Simulation summary

| compound | symmetry | theory | elongation of the equilibrium crystal shape | flatness of the equilibrium crystal habit | fraction of the Wulff shape covered by the predominant {hkl} family [%] | average surface energy of the equilibrium crystal shape [J/m2] | formation energy of a 5 nm nanoparticle [eV atom⁻¹] | equilibrium crystal shape (ECS) sphericity Ψ |
|---|---|---|---|---|---|---|---|---|
| LaErO3 | Pnma | DFT-r2SCAN | 1.04 | 1.04 | 63 | 1.19 | -3.681 | 0.92 |